Simulation summary

## Σ73 (981)[-111] symmetric tilt grain boundary in fcc Al
r2SCAN results
remark: not checked against measurements; a lower structure may exist; the work of separation may be too high; may not be converged; may depend on the cell's size
work of separation: 1.81 J m-2

## a-ZrO2 on a-Al2O3, Al atom (bonded to 5 O at 1.82 to 1.93 Å; 0.4 Å into the amorphous Al2O3 from the interface) in a stack
HSE06 results
remark: one small model of the interface
ground-state IAO charge of Al: 1.27 e

## Si(100) (2×1) reconstructed surface with every dimer atom capped by one Cl, reaction Cl* + GeH4 → H* + GeH3Cl, simulation cell cross-section 1.18 nm²
HSE06-D3(BJ)//r²SCAN+rVV10 results
remark: r2SCAN+rVV10 missed its lab check on barriers
surface reaction barrier starting from the adsorbed state: 1.60 eV
transition-state energy referenced to the reactants at infinite separation: 1.42 eV

## surface reaction CHC(ads) + O(ads) → C2(ads) + OH(ads) on Mo(110)
harmonic transition-state theory on RPBE//rev-vdW-DF2 results
log10 of the forward rate constant in site⁻¹ s⁻¹ at 200 °C and unit coverages: -4.5
log10 of the forward rate constant in site⁻¹ s⁻¹ at 300 °C and unit coverages: -1.4
log10 of the forward rate constant in site⁻¹ s⁻¹ at 400 °C and unit coverages: 0.8
log10 of the reverse rate constant in s⁻¹ at 300 °C, per site at unit coverages: 7.4

## Mo2N (I41/amd, No. 141), ruthenium diffusing by the vacancy mechanism, substitutional on the Mo site, paired with a Mo vacancy, chemical potentials limited by the elemental phases or spontaneous vacancy formation, competing compounds neglected
optB86b-vdW on r²SCAN geometries results
remark: the same calculation in r2SCAN missed its lab check; the host's order may not be its lowest; the perfect host can distort, which makes this less sure; may not be converged with the cell's size; a lower path may be missing; diffusion in real samples may be far faster
diffusion activation energy at the equilibrium vacancy concentration under Mo-rich conditions: 2.51 eV
diffusion activation energy at the equilibrium vacancy concentration under N-rich conditions: 2.26 eV

## HfZrO4 (Cmmm), Si on Zr's site
r²SCAN with HSE06 band edges + a polaron self-interaction correction results
ZPL position for electron capture by a center of charge +1: 4.30 eV
Franck-Condon shift dFC for capture of an electron by a center of charge +1: 1.30 eV
⟨ħω⟩ (e⁻ capture, initial q = +1): 55 meV
lower-bound Huang-Rhys factor for capture of an electron by the defect with charge +1: 23.5
configuration-coordinate crossing-point barrier for electron capture by the +1 charge state: 1.74 eV
luminescence band width at 300 K for capture of an electron by the defect with charge +1: 0.71 eV

## Sn adatom on suspended graphene with a V4 vacancy (a C atom plus its three nearest neighbours), at the highest point of the minimum-energy path through the sheet
r²SCAN+rVV10 results
remark: the spin state depends on the k-mesh; a lower path may be missing
Hirshfeld spin moment of Sn: 0.00 μB
total spin moment of the cell: 0 μB

## α-cristobalite SiO2(101) with 4.9 NH2 per nm², band of the scissor of CH2 bonded to C and N (mixed with the antisymmetric deformation of CH3 bonded to N; antisymmetric deformation of CH3 bonded to C; 2 modes per cell) at the reacting site after the step N-H* + Hf(NEtMe)4 → N-Hf(NEtMe)3* + HNEtMe, 1.6 nm² cell
rev-vdW-DF2 results
remark: not checked against measurements; one of several forms of this termination; the product may have lower forms
infrared band strength per cell for out-of-plane polarisation: 2.8 km/mol

## amorphous InGaZnO4, O atom (bonded to 2 In and 1 Ga; 3.58 Å from the defect) at interstitial H (charge -1; as a hydroxyl; nearest metals Ga at 2.5 Å, Ga at 2.7 Å, In at 2.8 Å, Ga at 3.2 Å and Zn at 3.2 Å)
HSE06 on r²SCAN geometries results
remark: such values missed their lab check; a learned potential made the glass; it may ionize in a larger cell; metals trap two of the electrons, and in HSE06 such forms are almost never as stable as charge +1; includes a lasting rearrangement of the glass
electric quadrupole coupling constant C_Q of the O-17 nucleus: 5.63 MHz

## pair of neutral Ar and Rb atoms in vacuum, spin-polarized (unrestricted), lowest state found
scalar-relativistic CCSD(T) results
remark: unlike r2SCAN's
net number of unpaired electrons at 1.1 Å: 1

## atomistic model 3 of SiO2 on the (001) surface of silicon, Si dangling bond (backed by three Si, a centre of the Pb family) with P in place of the Si (charge 0; 0.8 Å into the Si from the interface; nearest its centre are P at 0.0 Å, Si at 2.2 Å and Si at 2.3 Å) in a stack
PBEsol on HSE06 geometries results
remark: atoms' shifts narrowly missed their lab check; one small model of the interface
defect-induced O 1s BE shift in the initial-state approximation (one atom, 4.0 Å from the defect center): 0.00 eV
defect-induced O 1s BE shift in the initial-state approximation (one atom, 4.1 Å from the defect center): -0.04 eV
defect-induced Si 2p BE shift in the initial-state approximation (one atom, 4.1 Å from the defect center): 0.02 eV

## bare W(110) slab, reaction aniline → C6H6N* + H* (by C-H scission), simulation cell cross-section 1.13 nm²
r²SCAN+rVV10 results
C–H separation at the saddle point for the bond that breaks: 1.66 Å
lower bound on the imaginary frequency of the transition state: 1150 1/cm

## the reaction Mo(N(CH3)2)4(g) + 4 SiH3Cl(g) → MoSi2(s) + 4 CH3NCH2(g) + 2 SiCl2(g) + 8 H2(g)
RPBE//rev-vdW-DF2 results
remark: this method missed its lab check, putting depositions too far uphill
ΔE_rxn (electronic): 3.51 eV
ΔrG at 200 °C, pi = 1 bar for every gas: -3.07 eV
ΔrG at 300 °C, pi = 1 bar for every gas: -4.24 eV
ΔrG at 400 °C, pi = 1 bar for every gas: -5.42 eV

## Al(N(CH3)2)2* + TaCl5* → Al(N(CH3)2)2Cl* + TaCl4* on the Al-terminated Al3Ta(110) surface
harmonic transition-state theory on RPBE//rev-vdW-DF2 results
remark: the program warned about an electronic state
log10 of the reverse rate constant in s⁻¹ at 300 °C, per site at unit coverages: -1.5

## decomposition of adsorbed CCN to adsorbed CN and adsorbed atomic carbon on Al/Ir-terminated IrAl(110)
harmonic transition-state theory on rev-vdW-DF2 results
remark: this method missed its lab check on barriers; the surface itself rearranges
log10 of the forward rate constant in s⁻¹ at 200 °C: -0.7
log10 of the forward rate constant in s⁻¹ at 300 °C: 1.7
log10 of the forward rate constant in s⁻¹ at 400 °C: 3.3
log10 of the reverse rate constant in s⁻¹ at 300 °C, per site at unit coverages: 2.3

## a 4-atom Pd cluster on bare α-Al2O3(0001), lowest form found, unreacted with the surface
PBEsol results
remark: the same calculation in r2SCAN+rVV10 missed its lab check; the flat form isn't level
cluster binding energy per atom vs. separated adatoms on the surface (positive = bound): 1.08 eV
detachment energy of one atom to an isolated adatom: 2.12 eV
formation energy per metal atom (reference: bulk metal): 1.66 eV
per-atom atomization energy of the supported cluster, to free atoms and the bare surface: 2.78 eV
dissociation energy into adsorbed 2-atom and 2-atom clusters: 2.61 eV